Calculated properties

r2SCAN+U predicts that monoclinic chromium vanadium oxide (CrVO4) (Cc) has a magnetic moment of 0.5 μ_B/atom.

r2SCAN predicts that orthorhombic magnesium hafnium zirconium nitride (MgHfZrN3) (Imm2) has a magnetic moment of 0.0 μ_B/atom.